First-principles data

an N atom with a dangling bond and two back bonds to Si near the boundary between nitridated SiO₂ and the (110) Si substrate (0.2 Å into the Si from interface 2) was studied in r2SCAN (remark: one site in one model; one charge is only metastable; the defect moves or rebonds away from this site; the same calculation in HSE06 failed its lab check), where its trap energy ET − EV for the 0/-1 transition, referenced to the Si valence band equals 1.12 eV.
Within r2SCAN+rVV10//rev-vdW-DF2, the reaction Rh(EtCp)* + O* → Rh(cyclo[C(CHCH3)CHCHCHCH])* + OH* on Rh(111) (remark: the same calculation in rev-vdW-DF2 missed its lab check; the barrier may be too low, as DFT didn't follow the whole path; the slab's lower magnetic state isn't used) is found to have a reaction barrier referenced to the separately adsorbed reactants of 1.11 eV.
Within RPBE, W self-diffusion along the Σ9 (114)[1-10] symmetric tilt grain boundary in bcc W (remark: the same calculation in r2SCAN missed its lab check) is found to have a diffusion activation energy along [11̄0], including any defect formation of 2.39 eV, a diffusion activation energy along [221̄], including any defect formation of 3.13 eV and an activation energy in the easiest direction minus the bulk value of -2.49 eV.
The etch step (*N)2(*NH)SiF + H2O(g) → (*N)2SiF(OH)···*NH2 (H2O adding across the Si-N back bond (to *NH)) on β-Si₃N₄(0001) passivated by 6.0 NH₂ and 6.0 NH per nm² (1.50 nm² cell) was studied in HSE06-D3(BJ)//r2SCAN+rVV10 (remark: r2SCAN+rVV10 missed its lab check on barriers), where its reaction barrier with respect to the adsorbed reactant equals 1.74 eV, its transition-state energy vs. reactants at infinite separation equals 1.32 eV and its activation energy of the reverse reaction equals 0.67 eV.
the aqueous cleavage of the Si-O bond of SiH-O at a corner of the cage Si4O6, whose other corners bear H (a cluster model of hydrogen silsesquioxane) by water (helped by H3PO4) (3 further explicit waters, etchant at 1 mol/L, associative path) was studied in ωB97M-V/SMD//B3LYP-D4 (remark: this method missed its lab check), where its Gibbs free energy of the reactant complex relative to the separated reactants at 25 °C equals 30.4 kJ/mol, its ΔG of TS1 for Si-O bond formation at 25 °C with respect to the separate reactants equals 37.1 kJ/mol, its Gibbs free energy of the first intermediate (adduct) relative to the separated reactants at 25 °C equals 27.7 kJ/mol, its G_rel(TS2) at 25 °C (Si–O bond making, isolated reactants = 0) equals 54.4 kJ/mol, its relative Gibbs energy of the adduct INT2 (25 °C, separated reactants as zero) equals 47.0 kJ/mol and its free energy of the third transition state (Si-O bond breaking) with respect to the isolated reactants at 25 °C equals 55.3 kJ/mol.
Within binary-encounter-Bethe (BEB) theory on Hartree-Fock orbitals with an ωB97M-V threshold, gaseous HfCpBr3 (name: tribromo(cyclopentadienyl)hafnium) (remark: not checked against measurements; Hartree-Fock's electronic state may differ from DFT's) is found to have a total electron impact ionisation cross-section at 10 eV of 0.127 Å², a total electron impact ionisation cross-section at 12 eV of 1.07 Å², a total electron impact ionisation cross-section at 15 eV of 4.76 Å², a total electron impact ionisation cross-section at 20 eV of 10.7 Å², a total electron impact ionisation cross-section at 30 eV of 18.5 Å² and a total electron impact ionisation cross-section at 50 eV of 24.3 Å².
Y-doped polar orthorhombic Hf₀.₅Zr₀.₅O₂ (Pca2₁) with Y on 6.25% of cation sites and charge-compensating vacancies on 1.56% of O sites ((001) film at +1% biaxial strain, one quasi-random Hf15Zr15Y2O63 cell, uniform polarization reversal through the tetragonal structure) was studied in LDA (remark: not checked against measurements; the tetragonal structure is no minimum here, so the path may pass by others), where its energy barrier to polarisation reversal, ΔEb equals 46.9 meV per formula unit, its energy of the switched state relative to the initial state, with the dopant sites unchanged equals 14.1 meV per formula unit and its half of the polarisation reversal 2P_s along the c-axis equals 48.8 μC/cm2.
Within optB88-vdW//rev-vdW-DF2, AlH(CH₃)₂ on the Al/Sc-terminated (111) surface of Al₃Sc (remark: the same calculation in rev-vdW-DF2 missed its lab check; some starts fell apart, so it may be short-lived) is found to have a surface binding energy of the adsorbate, Eb (negative if bound) of -1.59 eV and a formation energy w.r.t. Al(s) + CH₄(g) + H₂(g) of 0.02 eV.